First-principles data

Task: estimate the r2SCAN on r2SCAN+rVV10 geometries result for a substrate-free ZrO2 film with a thickness of 6 cation layers, cut parallel to the (001) plane of the polar Pca21 crystal (polar axis ∥ c, H2O coverage of 4 per 27 Å² cell on each face, face signs from as-cut P) (remark: the same calculation in r2SCAN+rVV10 missed its lab check; the film left that phase as it relaxed, and what it became depends on the search; rough, as the bare film leaves this phase).
Answer: total-energy change on adsorption per H2O added to the pristine slab (negative if stabilizing) -1.072 eV

Task: estimate the one-shot HSE06 on r2SCAN+rVV10 orbitals and geometries result for a substrate-free HfO2 film with a thickness of 2 cation layers, cut parallel to the (001) plane of the polar Pca21 crystal (c as polar axis, F⁻ addition and O → F exchange on the (+) and (−) surfaces respectively, 1 each per 26 Å² cell, surface polarity as cut) (remark: not checked against measurements; the film left that phase as it relaxed, and what it became depends on the search; rough, as the bare film leaves this phase).
Answer: ΔE_rxn per surface charge pair for bare slab + HF → modified slab + H2O -1.416 eV

Task: estimate the LDA on r2SCAN+rVV10 geometries result for a substrate-free Hf0.5Zr0.5O2 film with a thickness of 8 cation layers, cut parallel to the (011) plane of the polar Pca21 crystal (polar axis: c, ordering: alternate Hf and Zr planes, adsorbate loading per face: 4 H2O per 37 Å²) (remark: the same calculation in r2SCAN+rVV10 missed its lab check; includes the effect of the field from its faces' net charge; rough, as the bare film leaves this phase).
Answer: total-energy change on adsorption per H2O added to the pristine slab (negative if stabilizing) -1.386 eV